Simulation summary

Formula & Symmetry & Case & Theory & Remark & Result \\
\hline
Mg$_{2}$SnSiN$_{4}$ & I-42m & P$_\text{N}$, with 25% phosphorus & DSH & - & computed largest energy gap near the Fermi level 1.588 eV; computed HOMO-LUMO energy gap ΔE$_{HL}$ 1.588 eV \\
hexagonal WO$_{3}$ & P6/mmm & Mn$_\text{W}$, with 16.7% manganese & SCAN+rVV10 & doubtful: the moment doesn't fit the electron count, so bands are partly filled on this k-mesh & total spin magnetic moment of the cell 4.778 μB; maximum atom-resolved spin moment 2.452 μB \\
Ag2Cu5 & I4/mmm & (100) surface, 5.5 Å film & EAM (force field) & - & surface energy per unit area 1.23 J m-2 \\
ErPdAsP & P4/nmm & (100) surface, 3.9 Å thick & PBEsol+SOC & doubtful & density of states within about 0.2 eV of the Fermi energy 2.058 states/eV per atom \\
Au$_{4}$In$_{3}$Sb & I4/mmm & V$_\text{Au}^{×}$ (next to 5 In and 1 Sb), 32 atoms/cell & r2SCAN & doubtful & density of states within about 0.4 eV of the Fermi energy 0.332 states/eV per atom \\
Fe4Ni5 & Immm & (010) surface, 17.6 Å film & PBEsol & - & mean NN distance 2.404 angstrom; shortest interatomic contact 2.323 angstrom \\
Sr$_{2}$AuIn$_{3}$ & Cm & (010) surface, 7.3 Å thick & PBEsol & - & work function Φ 3.57 eV \\
AgNiS$_{2}$ & P6$_{3}$/mmc & (11-20) surface, 5.0 Å thick & SG4 & - & computed E$_{g}$ 0.00 eV \\